Simulation summary

## Pd-In compound Pd₃In (space group Pm3̄m), Pt on the In site, 25% Pt
WC results
average DOS within approximately ±0.4 eV of the Fermi level: 0.929 states/eV per atom